Simulation summary

Si(100)-2×1 saturated with one OH and one H per dimer (OH groups aligned on one side of the row), band of the Si-H stretch of SiH bonded to three Si (one mode per cell) at the reacting site before the step O-H* + O-HfCl3* → (O)2HfCl2* + HCl (earlier: HfCl4 binds at O-H and loses Cl as HCl), cell covering 1.2 square nanometres
functional: DFT-PBEsol
remark: not checked against measurements
infrared intensity (per cell, field normal to the surface): 4.4 km/mol

Ir(111) (clean), band of the bend of IrH bonded to 9 Ir and Si (the higher in wavenumber of 2 such; one mode per cell) at the reacting site before the step SiH2Cl* → SiH2* + Cl* (earlier: SiH2Cl2 dissociates at its bond to Cl), cell covering 1.0 square nanometres
functional: rev-vdW-DF2
remark: not checked against measurements; one H had left the Si atom beforehand, which the equation doesn't show
infrared intensity (per cell, field normal to the surface): 1.8 km/mol

amorphous InGaZnO4 with 6.9 OH per nm², band of the O-H stretch of hydrogen-bonded OH bonded to Al and In (one mode per cell) at the reacting site before the step O-AlCl2* + H2O → O-AlCl(OH)* + HCl (earlier: AlCl3 monomer binds at O-H and loses Cl as HCl), 1.2 nm² cell
functional: r²SCAN+rVV10
remark: not checked against measurements; one small patch, and a learned potential made the glass
infrared intensity (per cell, field normal to the surface): 210 km/mol

OH-terminated α-cristobalite SiO2(101) with 4.9 single Si-OH groups per nm², band of the rock of CH2 bonded to two C (the highest in wavenumber of 5 such; one mode per cell) at the reacting site after the step O-H* + Ir(EtCp)(cod) → O-Ir(cod)* + EtCpH (cod = 1,5-cyclooctadiene), cell covering 1.6 square nanometres
functional: DFT-PBEsol
remark: not checked against measurements; another conformer than in r2SCAN+rVV10; the product may have lower forms; rough, from few k-points
infrared intensity (per cell, summed over both in-plane directions): 7.5 km/mol

zinc-blende ZnS(110) with 1 ML of H2S (one per surface Zn), one-third dissociated into SH and H, band of the S-H stretch of hydrogen-bonded SH2 bonded to Zn (the higher in wavenumber of 2 such; one mode per cell) at the reacting site before the step S-H* + MoO2Cl2 → S-MoO2Cl* + HCl, cell covering 1.2 square nanometres
functional: rev-vdW-DF2
remark: not checked against measurements
infrared intensity (per cell, field normal to the surface): 36 km/mol

AlN(10-10), with one NH2 on each top Al and one H on each top N, band of the rock of NH2 bonded to Al (mixed with the Al-N stretch of NH2 bonded to Al; 4 modes per cell) at the reacting site after the step N-H* + N-Hf(NH2)3* → (N)2Hf(NH2)2* + NH3 (earlier: HfCl4 binds at N-H and loses Cl as HCl, then NH3 replaces the grafted group's Cl with NH2, releasing HCl (three times)), 0.9 nm² cell
functional: r²SCAN+rVV10
remark: not checked against measurements; the product may have lower forms
infrared intensity (per cell, field normal to the surface): 14 km/mol

clean (001) surface of Si0.75Ge0.25, 2×1-reconstructed, band of the rock of PH2 bonded to Si (one mode per cell) at the reacting site after the step PH3(g) → PH2* + H* (at the two atoms of one dimer (bare Si and bare Si)), cell covering 2.4 square nanometres
functional: r²SCAN+rVV10
remark: not checked against measurements; the product may have lower forms
infrared intensity (per cell, field normal to the surface): 2.3 km/mol

Ge(100)-2×1 saturated with one SH and one H per dimer (SH groups aligned on one side of the row), band of the bend of GeH bonded to three Ge (2 modes per cell) at the reacting site after the step S-H* + MoO2Cl2 → S-MoO2Cl* + HCl, cell covering 1.3 square nanometres
functional: DFT-PBEsol
remark: not checked against measurements; the product may have lower forms; rough, from few k-points
infrared intensity (per cell, summed over both in-plane directions): 1100 km/mol

(0001)-oriented β-Si3N4 with 6.0 NH2 and 6.0 NH surface species per nm², band of the antisymmetric Hf-N stretch of N bonded to two C and Hf (mixed with the rock of CH3 bonded to N; one mode per cell) at the reacting site after the step N-H* + Hf(NMe2)4 → N-Hf(NMe2)3* + HNMe2, cell covering 1.5 square nanometres
functional: DFT-PBEsol
remark: not checked against measurements; the product may have lower forms; less sure, as it couples to atoms that were held
infrared intensity (per cell, field normal to the surface): 6.9 km/mol

diamond(100)-(2×1), with one H on each dimer atom, band of the C-H stretch of CH bonded to three C (16 modes per cell), cell covering 1.0 square nanometres
functional: r²SCAN+rVV10
remark: not checked against measurements
infrared intensity (per cell, field normal to the surface): 160 km/mol

clean hexagonal La2O3(0001), band of the antisymmetric La-O stretch of O bonded to Hf and three La (one mode per cell) at the reacting site after the step HfCl4 → HfCl3* + Cl*, cell covering 1.2 square nanometres
functional: DFT-PBEsol
remark: not checked against measurements; other bonds also changed, which the equation doesn't show; the product may have lower forms; less sure, as it couples to atoms that were held; rough, from few k-points
infrared intensity (per cell, summed over both in-plane directions): 280 km/mol

amorphous Al2O3 slab bearing 7.2 OH per square nanometer of surface, band of the bend of OH bonded to two Al (the 2nd highest in wavenumber of 4 such; one mode per cell) at the reacting site after the step O-H* + HfCl4 → O-HfCl3* + HCl, cell covering 1.1 square nanometres
functional: DFT-PBEsol
remark: not checked against measurements; one small patch, and a learned potential made the glass; other bonds also changed, which the equation doesn't show; the product may have lower forms; rough, from few k-points
infrared intensity (per cell, summed over both in-plane directions): 580 km/mol